Calculated properties

TmMg2 (space group P63/mmc)
functional: DFT-r2SCAN
bulk modulus: 47 GPa

intermetallic ZrFeAl (space group No. 74)
functional: DFT-r2SCAN
bulk modulus: 119 GPa

YPd5S (yttrium palladium sulfide) (space group No. 123)
functional: DFT-r2SCAN
bulk modulus: 139 GPa

intermetallic Y3Ga2Al7 (space group No. 65)
functional: DFT-r2SCAN
bulk modulus: 80 GPa

C10H14O3 (space group P21)
functional: r²SCAN+rVV10
bulk modulus: 12 GPa

LaNi5Zn7 (space group Imm2)
functional: DFT-r2SCAN
bulk modulus: 124 GPa

BaFeO8Se2 (space group No. 2)
functional: r²SCAN+U
bulk modulus: 53 GPa

intermetallic MgIrPtZn (space group No. 216)
functional: DFT-r2SCAN
bulk modulus: 182 GPa